Simulation summary

According to phonons alone in r2SCAN, at 300 K, Li2ZnGa [F-43m] has an electron MFP at room temperature from r²SCAN of 15.4 nm.
According to r2SCAN meta-GGA, LiHg3 [Pm-3m] has a D_calc of 11.61 g/cm3, an E_hull (compound itself excluded from the hull) of 27 meV per atom, an energy of cohesion of 0.93 eV atom⁻¹ and a DOS at the Fermi level of 0.33 per eV per atom.
According to r2SCAN with spin-orbit coupling, Ge2TeBr2 [R-3m] (temperature: 600, doping: 20) has an n-type conductivity mass at 600 K and a doping level of 10²⁰ cm⁻³ of 0.60 m0, a power factor S²σ at optimal electron doping at 600 K for a relaxation time of 10 fs of 27.3 μW/(cm K²), a (S²σ)_max for electron doping along the highest-PF axis (CRTA, τ = 10 fs, T = 600 K) of 35.1 μW/(cm K²), a p-type conductivity mass at 600 K and a doping level of 10²⁰ cm⁻³ of 0.82 m0, a (S²σ)_max for hole doping (CRTA, τ = 10 fs, T = 600 K) of 13.2 μW/(cm K²) and a (S²σ)_max for hole doping along the highest-PF axis (CRTA, τ = 10 fs, T = 600 K) of 23.9 μW/(cm K²).
According to HSE06 hybrid DFT, In3BS3 [P2_1/m] has a calculated band gap of 1.27 eV.
According to r2SCAN meta-GGA, TlHClF [Ima2] has a formation energy per atom of -1.40 eV atom⁻¹.
At the rev-vdW-DF2 level, 12R-lead iodide shows a formation energy per atom of -0.63 eV atom⁻¹. Experimentally, PbI2 (trigonal, P-3m1) has a formation enthalpy of -175.5 kJ/mol, or -0.6063 eV/atom (298 K).
According to r2SCAN meta-GGA, AuGa4 [Ccce] has a formation energy per atom of -0.06 eV atom⁻¹.
At the PBEsol, quasi-harmonic to first order level, zinc-blende boron phosphide [F-43m] shows a mean linear thermal expansivity at room temperature calculated with the PBEsol functional of 3.0 ppm/K, a DFT-PBEsol average linear TEC in the range 300–1000 K of 5.0 ppm/K and a mode-averaged Grüneisen parameter at room temperature calculated with the PBEsol functional of 0.71. In experiments on BP (F-43m), the linear thermal expansion coefficient is 3.65 10⁻⁶/K (zincblende).